With r2SCAN shifted to the HSE06 gap, we obtain for alpha-BaZr(PO4)2 [C2/m] a static refractive index n(0) of 1.68, a high-frequency relative permittivity of 2.81, a n(589 nm) of 1.69, a static electronic birefringence of 0.042, a Δn(589 nm) of 0.045 and an Abbe coefficient of 54.
Calculations on Ba3Pd2Zn4 [C2/m] with DFT-r2SCAN yield an enthalpy of formation of -0.41 eV/atom.
Calculations on SrScSb [P4/nmm] with r2SCAN+rVV10 yield a lightness (L*) of 60, a color coordinate a* of 0.00, a CIE b* of -4 and a colour coordinate C* (CIELAB) of 4.
With r2SCAN+rVV10, we obtain for Mg8InBi6 [R-3] a bismuth 6p band centre (filled states only, Fermi level at zero) of -2.21 eV.
With r2SCAN+rVV10, we obtain for Ag2SbCl8 [C2/m] a luminous transmittance of a 10 nm thick film of 85 %, a bandwidth of hyperbolic dispersion of 0.34 eV and a mean ε2 over 800–2500 nm (interband only, no Drude term) of 4.5.
Calculations on Zn3Ga [Pm-3m] with DFT-r2SCAN yield a reflectance at 450 nm of 87 %, a reflectance at 550 nm of 79 %, a reflectance at 633 nm of 84 % and a reflectance at 650 nm of 86 %.
Calculations on Cu2FeO2(BO3) [P21/c] with r2SCAN+U yield a cell volume per atom of 9.8 A^3/atom.
Calculations on VO(SeO4) [C2/c] with DFT-r2SCAN yield an EFG Vzz (V) of -4.40 ×10²¹ V/m², a η of the EFG at V of 0.38, a modulus of the vanadium nuclear quadrupole coupling e²Qq/h of 5.53 MHz, a highest ν_NQR(V) of 1.17 MHz, an EFG Vzz (Se) of -3.01 ×10²¹ V/m² and a η of the EFG at Se of 0.91.